Calculated properties

## tetragonal RuHfSe₄ (#123)
PW91 results
ΔE_f: -0.48 eV/atom

## orthorhombic VTa₅C₃N₃ (#44)
AM05 results
electronic DOS in a window of about ±0.4 eV centered on the Fermi energy: 0.338 states/eV per atom